Calculated properties

With MACE-MPA-0 (machine-learned potential), we obtain for GeN2Tl (space group No. 194) a heat of formation of 0.9 eV atom⁻¹. Calculations on Si4TaTi3 (space group No. 47) with PBE (remark: doubtful: it includes the strain energy of another functional's geometry) yield a heat of formation of -0.4 eV atom⁻¹. Calculations on Ba2AlSbO6 (space group P4/mmm) with SevenNet-l3i5 (machine-learned potential) yield a heat of formation of -2.4 eV atom⁻¹. With LDA, we obtain for Mg4SSeTe2 (space group Aem2) a heat of formation of -1.0 eV atom⁻¹.